- molecular O2 at an interstitial site in a-InGaZnO4 with a reduced density of 4.75 g/cm³, charge -1, as a superoxide ion, with O bonded to Zn at 1.97 Å, and O bonded to In at 2.51 Å: r2SCAN (remark: a learned potential made the glass) distance between the two bonded oxygen atoms 1.330 Å, harmonic frequency of the defect's highest localized mode with the host clamped 1175 cm^-1, average Bader effective charge of the O in question -0.39 e